Calculated properties

Compound; Symmetry; Case; Theory; Remark; Smallest-magnitude principal value of the ²⁷Al hyperfine tensor [MHz]; Intermediate-magnitude principal value of the ²⁷Al hyperfine tensor [MHz]; Aluminum-27 A-tensor principal value with the largest magnitude [MHz]
aluminum nitride; -; Hg(Al) defect, charge +1, spin 1, about Cs symmetry, nucleus: Al with 4 N at 1.87 to 1.89 Å, 1.89 Å from the atom with the most spin, mean of 2 alike; HSE06 hybrid DFT; the isotropic part lacks core polarization; -11.3; -12.5; -12.7
α-Al2O3; R-3c; Se on O's site, charge +1, spin 1/2, about C2 symmetry, nucleus: Al with 6 O at 1.85 to 2.04 Å, 4.74 Å from the atom with the most spin, mean of 2 alike; HSE06 hybrid DFT; "this charge is never the stable one; the isotropic part lacks core polarization"; 3.58; 3.61; 7.15